First-principles data

At the r2SCAN+rVV10 level, a 3-atom Mn cluster on monolayer 1T-HfS2 (unreacted with the surface) (remark: this method missed its lab check; its magnetic state differs between methods; the flat form isn't level) shows a total energy difference, heaped or upright configuration minus flat-lying configuration of 0.05 eV. At the RPBE level, cluster of 4 Fe atoms on Cu(111) (unreacted with the surface) (remark: the same calculation in r2SCAN+rVV10 missed its lab check) shows a total energy difference, heaped or upright configuration minus flat-lying configuration of 0.32 eV. According to r2SCAN+rVV10, a supported Ti_4 cluster on NH2- and NH-covered β-Si3N4(10-10) (4.5 and 4.5 per nm², respectively) (unreacted with the surface) (remark: this method missed its lab check; may include a change of the surface itself; rests on an intact structure that is metastable against reacting with the surface; the flat form isn't level) has a total energy difference, heaped or upright configuration minus flat-lying configuration of -0.43 eV. According to PBEsol, a cluster of 4 aluminum atoms on the otherwise adsorbate-free (110) face of rutile TiO2 (unreacted with the surface) (remark: the same calculation in r2SCAN+rVV10 missed its lab check; an atom lies within the surface; the lowest form lies wholly beneath the top layer; the two forms lie at unlike depths, so it's no preference of shape; depends on the slab's thickness) has a total energy difference, heaped or upright configuration minus flat-lying configuration of 3.12 eV. According to r2SCAN+rVV10, Bi2 cluster adsorbed on clean GaAs(110) (unreacted with the surface) (remark: this method missed its lab check) has a total energy difference, heaped or upright configuration minus flat-lying configuration of 0.96 eV. At the RPBE level, a 4-atom Nb cluster on bare cubic TaN(100), distorted (unreacted with the surface) (remark: the same calculation in r2SCAN+rVV10 missed its lab check; rests on an intact structure that is metastable against reacting with the surface; a soft, vacancy-free slab, unlike the real crystal) shows a total energy difference, heaped or upright configuration minus flat-lying configuration of 2.38 eV. At the RPBE level, a 6-atom Ta cluster on bare RuAl(110) (unreacted with the surface) (remark: the same calculation in r2SCAN+rVV10 missed its lab check) shows a total energy difference, heaped or upright configuration minus flat-lying configuration of 0.27 eV. According to rev-vdW-DF2, a 5-atom Co cluster on bare AlN(10-10) (unreacted with the surface) (remark: the same calculation in r2SCAN+rVV10 missed its lab check) has a total energy difference, heaped or upright configuration minus flat-lying configuration of 0.84 eV. According to RPBE, cluster of 4 Nb atoms on Ag(111) (unreacted with the surface) (remark: the same calculation in r2SCAN+rVV10 missed its lab check) has a total energy difference, heaped or upright configuration minus flat-lying configuration of 0.49 eV. At the PBEsol level, Sb_2 cluster supported on a MoSe2 monolayer (unreacted with the surface) (remark: the same calculation in r2SCAN+rVV10 missed its lab check) shows a total energy difference, heaped or upright configuration minus flat-lying configuration of 0.05 eV. At the PBEsol level, a 5-atom Sb cluster on W(110), with half a layer of O in threefold hollows (2×1) (unreacted with the surface) (remark: the same calculation in r2SCAN+rVV10 missed its lab check; the flat form isn't level) shows a total energy difference, heaped or upright configuration minus flat-lying configuration of 1.02 eV. According to RPBE, cluster of 6 Sb atoms on Al(111) (unreacted with the surface) (remark: the same calculation in r2SCAN+rVV10 missed its lab check) has a total energy difference, heaped or upright configuration minus flat-lying configuration of 0.47 eV. At the PBEsol level, Sb_2/1T-PtSe2 (monolayer) (unreacted with the surface) (remark: the same calculation in r2SCAN+rVV10 missed its lab check) shows a total energy difference, heaped or upright configuration minus flat-lying configuration of 0.30 eV. According to PBEsol, a 3-atom Ni cluster on α-cristobalite SiO2(101) with 2.4 OSiMe3 and 2.4 OH per nm² (unreacted with the surface) (remark: the same calculation in r2SCAN+rVV10 missed its lab check; an atom lies within the surface; may include a change of the surface itself; rests on an intact structure that is metastable against reacting with the surface) has a total energy difference, heaped or upright configuration minus flat-lying configuration of 0.13 eV. According to HSE06+D3(BJ)//r2SCAN+rVV10, Co_6 cluster on the clean m-WO3(001) surface (unreacted with the surface) (remark: the same calculation in r2SCAN+rVV10 missed its lab check; may include a change of the surface itself; an atom lies within the surface; the program warned about an electronic state; the flat form isn't level) has a total energy difference, heaped or upright configuration minus flat-lying configuration of 0.31 eV. According to r2SCAN+rVV10, Sb4 cluster adsorbed on clean MgO(100) (unreacted with the surface) (remark: this method missed its lab check) has a total energy difference, heaped or upright configuration minus flat-lying configuration of -1.32 eV. At the PBEsol level, cluster of 3 Zn atoms on Rh(111) (unreacted with the surface) (remark: the same calculation in r2SCAN+rVV10 missed its lab check) shows a total energy difference, heaped or upright configuration minus flat-lying configuration of 1.41 eV. At the rev-vdW-DF2 level, a Re cluster of 2 atoms on the Si(111) surface, each top Si site bearing a single CH3 (unreacted with the surface) (remark: the same calculation in r2SCAN+rVV10 missed its lab check; rests on an intact structure that is metastable against reacting with the surface) shows a total energy difference, heaped or upright configuration minus flat-lying configuration of 0.03 eV. At the PBEsol level, Ag2 cluster adsorbed on clean RuO2(110) (unreacted with the surface) (remark: the same calculation in r2SCAN+rVV10 missed its lab check; the slab's magnetism may be an artefact) shows a total energy difference, heaped or upright configuration minus flat-lying configuration of 1.65 eV. At the r2SCAN+rVV10 level, Fe_3 on hydroxylated m-HfO2(-111) (2.3 terminal and 2.3 bridging OH groups per nm²) (unreacted with the surface) (remark: this method missed its lab check; may include a change of the surface itself; rests on an intact structure that is metastable against reacting with the surface) shows a total energy difference, heaped or upright configuration minus flat-lying configuration of 0.76 eV. At the PBEsol level, a 6-atom Sb cluster on 4H-SiC(0001), with one H on each top Si atom (unreacted with the surface) (remark: the same calculation in r2SCAN+rVV10 missed its lab check; the flat form isn't level) shows a total energy difference, heaped or upright configuration minus flat-lying configuration of -1.97 eV. At the PBEsol level, Sb_3 on NH-terminated TiN(111), NH filling every site of the next N layer (unreacted with the surface) (remark: the same calculation in r2SCAN+rVV10 missed its lab check; a lower flat form between the capping groups may have been missed; an idealized termination) shows a total energy difference, heaped or upright configuration minus flat-lying configuration of -0.11 eV. At the RPBE level, cluster of 5 Fe atoms on Pt(111) (unreacted with the surface) (remark: the same calculation in r2SCAN+rVV10 missed its lab check) shows a total energy difference, heaped or upright configuration minus flat-lying configuration of 0.60 eV. According to r2SCAN+rVV10, 3-atom Bi cluster on a free-standing MoS2 monolayer with 1/16 of the top-layer S atoms removed (unreacted with the surface) (remark: this method missed its lab check; the flat form isn't level) has a total energy difference, heaped or upright configuration minus flat-lying configuration of -0.28 eV. At the PBEsol level, Bi_3 on Ru(0001) with 1 ML of H in fcc hollows (unreacted with the surface) (remark: the same calculation in r2SCAN+rVV10 missed its lab check) shows a total energy difference, heaped or upright configuration minus flat-lying configuration of 2.61 eV. At the rev-vdW-DF2 level, Zn2 cluster adsorbed on clean GaN(10-10) (unreacted with the surface) (remark: the same calculation in r2SCAN+rVV10 missed its lab check) shows a total energy difference, heaped or upright configuration minus flat-lying configuration of 0.39 eV. According to RPBE, Al6 cluster adsorbed on clean TaC(100) (unreacted with the surface) (remark: the same calculation in r2SCAN+rVV10 missed its lab check) has a total energy difference, heaped or upright configuration minus flat-lying configuration of -0.05 eV. At the rev-vdW-DF2 level, a 4-atom Bi cluster on monolayer WS2 (unreacted with the surface) (remark: the same calculation in r2SCAN+rVV10 missed its lab check) shows a total energy difference, heaped or upright configuration minus flat-lying configuration of -1.68 eV. According to PBEsol, Zn6 adsorbed on clean wurtzite ZnO(10-10) (unreacted with the surface) (remark: the same calculation in r2SCAN+rVV10 missed its lab check; a larger cell may hold a lower, longer shape) has a total energy difference, heaped or upright configuration minus flat-lying configuration of 0.06 eV. At the r2SCAN+rVV10 level, Zn_5/1T-SnS2 (monolayer) (unreacted with the surface) (remark: this method missed its lab check; rests on an intact structure that is metastable against reacting with the surface; the flat form isn't level) shows a total energy difference, heaped or upright configuration minus flat-lying configuration of -0.02 eV. At the r2SCAN+rVV10 level, Au_3 cluster on clean Si-Co-Si-trilayer-terminated CoSi2(111) (unreacted with the surface) (remark: this method missed its lab check) shows a total energy difference, heaped or upright configuration minus flat-lying configuration of 0.97 eV. According to rev-vdW-DF2, Co_5 cluster supported on a MoTe2 monolayer (unreacted with the surface) (remark: the same calculation in r2SCAN+rVV10 missed its lab check; an atom lies within the surface; rests on an intact structure that is metastable against reacting with the surface; the flat form isn't level) has a total energy difference, heaped or upright configuration minus flat-lying configuration of -1.09 eV.